Simulation summary

compound & space group & case & method & strain energy [meV per atom] & mean in-plane stress (negative in compression) [GPa] \\
\hline
Ti4InAlC2 (titanium indium aluminum carbide) & P-6m2 & -3% (0001) biaxial strain & PET-OMAD-S (machine-learned potential) & 25.61 & -9.996 \\